{"formula": "TiZrN2", "sg": "#123", "xc": "PET-OMat-S (machine-learned potential)", "E_f [eV per atom]": -1.7}
{"formula": "Ga2AlAs3", "sg": "#8", "case": "Cm configuration, 44% heteroatomic pairs", "xc": "PBEsol", "remark": "doubtful: it includes the strain energy of another functional's geometry", "E_f [eV per atom]": -0.3}
{"formula": "Ge2SbBiS5", "sg": "#156", "xc": "PBE", "remark": "doubtful: it includes the strain energy of another functional's geometry", "E_f [eV per atom]": -0.3}
{"formula": "HfZrTi2N4", "sg": "#47", "xc": "PW91", "remark": "doubtful: it includes the strain energy of another functional's geometry", "E_f [eV per atom]": -1.9}
{"formula": "Mg5Zn3S8", "sg": "#160", "xc": "PW91", "E_f [eV per atom]": -1.2}
{"formula": "TaTe2", "sg": "P63/mmc", "xc": "r2SCAN+rVV10", "E_f [eV per atom]": -0.4}
{"formula": "PrCo6Cu3In2", "sg": "#194", "xc": "PBE", "E_f [eV per atom]": 0.0}
{"formula": "YScSi2O7", "sg": "C2", "xc": "PBE", "E_f [eV per atom]": -3.2}
{"formula": "LaInSeTe", "sg": "R3m", "xc": "PBEsol", "E_f [eV per atom]": -1.2}
{"formula": "WMoS3Se", "case": "sheet", "xc": "r2SCAN", "remark": "doubtful: it includes the strain energy of another functional's geometry", "E_f [eV per atom]": -0.9}
{"formula": "V2MnCoAs2", "sg": "#160", "xc": "PBE", "E_f [eV per atom]": -0.4}
{"formula": "GdOs4Sn6", "sg": "I-42m", "xc": "PBE+U", "E_f [eV per atom]": -0.1}
{"formula": "CaAl2HfO6", "sg": "#123", "xc": "LDA", "remark": "doubtful: it includes the strain energy of another functional's geometry", "E_f [eV per atom]": -3.3}
{"formula": "Al8C3Si3", "sg": "Cm", "xc": "PBE", "E_f [eV per atom]": 0.1}
{"formula": "TiSiC2", "sg": "#156", "xc": "r2SCAN+rVV10", "E_f [eV per atom]": -0.2}
{"formula": "zirconium(IV) selenide (ZrSe2)", "sg": "#14", "xc": "rVV10", "E_f [eV per atom]": -1.2}
{"formula": "PtCoB2", "sg": "I-4m2", "xc": "r2SCAN", "remark": "doubtful: it includes the strain energy of another functional's geometry", "E_f [eV per atom]": 0.0}
{"formula": "Fe5Pt2Ni3", "sg": "#123", "xc": "PBEsol", "E_f [eV per atom]": -0.1}
{"formula": "Si4GeSn3", "sg": "#8", "xc": "SCAN", "remark": "doubtful: it includes the strain energy of another functional's geometry", "E_f [eV per atom]": 0.2}
{"formula": "HfVO4", "sg": "#4", "xc": "PBEsol", "E_f [eV per atom]": -2.9}
{"formula": "MoCu", "sg": "#166", "xc": "r2SCAN+rVV10", "E_f [eV per atom]": 0.4}
{"formula": "Co2GeSi", "sg": "#11", "xc": "optB86b-vdW", "E_f [eV per atom]": -0.4}
{"formula": "Ba3SrHf2O8", "sg": "Amm2", "xc": "PBEsol", "E_f [eV per atom]": -3.3}
{"formula": "CoNiCu", "sg": "#5", "xc": "MACE-MPA-0 (machine-learned potential)", "E_f [eV per atom]": 0.1}